DFT results

Crystal & Symmetry & Method & Electron mobility at n = 10¹⁹ cm⁻³ and 600 K (AMSET) [cm² V⁻¹ s⁻¹] \\
\hline
monoclinic ordered AgInTe1.5S0.5 & No. 5 & AMSET without the carriers' screening of phonons (r2SCAN's bands fitted to HSE06's, with spin-orbit coupling) & 191 \\